Simulation summary

With PET-OMAD-S (machine-learned potential), we obtain for TaTi3Ge2 in I4mm, #107 a cell volume per atom of 16 Å^3/atom.